Calculated properties

short-circuited Al(111)/wurtzite Al$_{0.67}$Sc$_{0.33}$N(0001)/Al(111) capacitor, 8 cation planes thick, ordered alloy with zigzag chains of the rarer cation, fcc Al strained to fit the film, abrupt single-domain model, with 2/3 N added for each outermost cation at its top interface, polarized away from the top interface; LDA on r2SCAN+rVV10 geometries (remark: not checked against measurements; an electrode reconstructed; an electrode reconstructed in the reference capacitor); shift of the top interface's electron barrier from the stoichiometric interface's: -0.04 eV
ferroelectric Pca2_1 Hf$_{0.5}$Zr$_{0.5}$O$_{2}$(111) film sandwiched between Ru(0001) electrodes under short-circuit conditions, 6 cation planes thick, ordered alloy, hcp Ru strained to fit the film, abrupt single-domain model, polarization counted from cubic fluorite, with 1/4 O removed for each outermost cation at its top interface, polarized toward the top interface; LDA on r2SCAN+rVV10 geometries (remark: not checked against measurements); shift of the top interface's electron barrier from the stoichiometric interface's: -0.14 eV